Simulation summary

Within r²SCAN, Ba2AuP [R3m] is found to have a V/N of 36.8 Å³/atom.